Computed values

Hg5O4Br2 in Ibam
functional: r²SCAN
shear modulus: 14 GPa
Young's modulus: 39 GPa

ordered AgIn₀.₅Al₀.₅Te₂ in I4̄
functional: r²SCAN
magnetic moment: 0.00 μB/atom

CuSi₂Y in Cmcm
functional: r²SCAN
volume: 16.8 Å³/atom

Ga₂InTe₃ in C2/m, temperature: 900, bands: hse06, doping: 19
functional: Boltzmann transport at a constant relaxation time (r²SCAN's bands fitted to HSE06's, with spin-orbit coupling)
Seebeck coefficient with 10¹⁹ holes per cm³ at 900 K from the bands alone: 442 μV/K
conductivity mass with 10¹⁹ holes per cm³ at 900 K: 0.82 mₑ
complexity factor with 10¹⁹ holes per cm³ at 900 K: 1.4
peak power factor with holes at 900 K for 10 fs: 24.2 μW/(cm K²)
peak power factor with holes at 900 K for 10 fs along the best axis: 35.4 μW/(cm K²)
ratio of the best axis's peak power factor with holes at 900 K to the worst axis's at that doping: 3.6